Computed values

Task: estimate the SevenNet-l3i5 (machine-learned potential) result for tetragonal Ba4TiSn3S12 (I4mm) (remark: doubtful: the cell and its end members may not have kept one structure).
Answer: mixing energy relative to BaTiS3 and BaSnS3 in the P4mm structure 15.87 meV atom⁻¹

Q: What does GGA-PBEsol give for Zr substituting for La in LaAg4Zn (F-43m) (1 in 4)?
A: The unit cell dimension a is 7.732 Å, the ⟨d_NN⟩ (dopant site, 16-fold coordination) is 3.140 Å and the per-atom volume change ΔV/V_0 is -2.271 %.

Q: What does r²SCAN give for Bi_Cd (next to 2 S and 2 Se) in tetragonal Cd4S3Se (P-4m2) (1 of 16 replaced)?
A: The energy of substitution is 2.55 eV.

Q: What does r²SCAN give for In3AlSb4 (C2/m)?
A: The theoretical band gap E_g is 0.00 eV.

Q: What does HSE give for a (010)-oriented orthorhombic Pt3Cu2In surface (Cmmm) (film 6.0 angstroms in thickness)?
A: The theoretical band gap E_g is 0.00 eV.

Q: What does GGA-PBEsol give for Ti_Au^× in cubic Ti6PtAu (Pm-3) (cell size N_atoms = 32)?
A: The DOS within ~0.4 eV of E_F is 1.276 states/eV per atom.

Task: estimate the vdW-DF2 result for AlB2-type tantalum diboride (P6/mmm).
Answer: DOS within ~0.4 eV of E_F 0.375 states/eV per atom

Task: estimate the DFT-LDA result for Ga_In in chalcopyrite silver indium sulfide (1 of 10 replaced) (remark: doubtful: it includes the strain energy of another functional's geometry).
Answer: energy of substitution -0.34 eV

Task: estimate the DFT-LDA result for Cd_Hg (site 4 of 4) in monoclinic Hg4Zn2Se3Te3 (Pm) (1 of 8 replaced).
Answer: theoretical energy separation between the highest filled and lowest empty states 0.000 eV

Task: estimate the r2SCAN+SOC result for Nb_Au^× in tetragonal Nb5Au2 (I4/mmm) (cell size N_atoms = 35).
Answer: DOS within ~0.4 eV of E_F 0.887 states/eV per atom

Task: estimate the PET-OMAD-S (machine-learned potential) result for neutral vanadium on the Ta site in tetragonal TaVRh6 (P4/mmm) (32-atom host supercell, chemical potentials taken from the elemental phases).
Answer: formation energy E_f 0.91 eV

Q: What does r²SCAN give for a neutral Ca vacancy in Ca3InN3 (P63/m) (28-atom cell)?
A: The M_tot per cell is 2 Bohr magnetons and the largest local spin magnetic moment μ_spin is 0.691 Bohr magnetons.

Task: estimate the GGA-PBEsol result for tetragonal LaAgMo2O8 (silver lanthanum molybdate) (I-4).
Answer: formation energy -2.20 eV per atom

Task: estimate the HSE result for a nanosheet of trigonal SnGeSe3 (P-31m) (1-layer slab).
Answer: theoretical band gap E_g 0.00 eV

Task: estimate the PBE0@PBE result for a (001)-oriented surface of huanzalaite (magnesium tungstate) (film 9.9 angstroms in thickness).
Answer: ionization potential (IP) 8.78 eV

Task: estimate the SG4 result for Au_Cu (next to 2 Al, 6 Cu, 2 Nb and 2 Ta) in tetragonal TaNbCu3Al3 (P4mm) (1 of 12 replaced).
Answer: DOS within ~0.4 eV of E_F 0.553 states/eV per atom

Q: What does r2SCAN-L give for MgZr3N (Cmcm)?
A: The DOS within ~0.4 eV of E_F is 0.655 states/eV per atom.

Task: estimate the HISS+SOC result for a nanosheet of monoclinic Mo2STe3 (C2/m) (4 ML).
Answer: theoretical band gap E_g 1.05 eV

Q: What does r²SCAN give for trigonal RbHgTlCl6 (P312)?
A: The electron band mass is 0.89 m_e.

Q: What does r²SCAN give for a (100)-oriented tetragonal MgAuZn2 surface (I-4m2) (film 6.1 angstroms in thickness)?
A: The surface energy σ is 1.01 J/m^2.

Q: What does r²SCAN give for V_Fe^× in orthorhombic Na2NiFeF7 (Imma) (cell size N_atoms = 44) (remark: not the ground state)?
A: The M_tot per cell is 20 Bohr magnetons and the largest local spin magnetic moment μ_spin is 4.250 Bohr magnetons.

Q: What does r²SCAN give for Ga_Pb (site 2 of 2) in rhombohedral AcFePb2O6 (R3) (1 of 6 replaced)?
A: The unit cell dimension a is 5.729 Å, the lattice parameter c is 15.18 Å, the ⟨d_NN⟩ (dopant site, 6-fold coordination) is 2.052 Å and the per-atom volume change ΔV/V_0 is -5.230 %.

Task: estimate the SevenNet-l3i5 (machine-learned potential) result for Nb3VO8 (Pm) (remark: doubtful: the cell and its end members may not have kept one structure).
Answer: mixing energy relative to VO2 and NbO2 in the Pnma structure -97.42 meV atom⁻¹

Q: What does rVV10 give for a sheet of CuC3NH4I (P-1) (1 layer)?
A: The electron affinity (EA) is 3.73 eV.

Q: What does PET-OMat-S (machine-learned potential) give for V_Bi^× in rhombohedral Li4SrBi2 (R-3m) (49-atom host supercell, chemical potentials taken from the elemental phases)?
A: The formation energy E_f is 2.79 eV.

Q: What does DFT-LDA give for a (311)-oriented surface of cubic Mg2Si (magnesium silicide) (Fm-3m) (film 17.2 angstroms in thickness)?
A: The electron affinity (EA) is 3.51 eV.

Task: estimate the DFT-LDA result for a (001)-oriented monoclinic Ti8ZnSb2 surface (C2/m) (film 12.7 angstroms in thickness).
Answer: DOS within ~0.2 eV of E_F 1.371 states/eV per atom

Q: What does GGA-PBEsol give for a (100)-oriented tetragonal LuPb2 surface (I4/mmm) (film 7.7 angstroms in thickness)?
A: The work function φ is 3.70 eV.

Task: estimate the r²SCAN result for a (010)-oriented monoclinic Ba4SbBr5 surface (C2/m) (film 4.9 angstroms in thickness).
Answer: surface energy σ 0.26 J/m^2

Task: estimate the WC result for a (010)-oriented monoclinic MgPb2SnSe4 surface (C2/m) (film 10.4 angstroms in thickness).
Answer: electron affinity (EA) 4.16 eV

Task: estimate the DFT-LDA result for a nanosheet of monoclinic MnGeSe4 (P2/m) (2 ML).
Answer: DOS within ~0.2 eV of E_F 0.344 states/eV per atom, electron spin polarization in an energy window around E_F -19.01 % and largest local spin magnetic moment μ_spin 2.668 Bohr magnetons

Task: estimate the HSE06+D3(BJ) result for Te_I (site 3 of 4) in monoclinic I (iodine) (C2) (1 of 24 replaced) (remark: doubtful).
Answer: theoretical widest band gap in the vicinity of the Fermi level 0.776 eV
Measurements on undoped I (Cmce) find a band gap of 1.35 eV (electrical and photoconductivity measurements).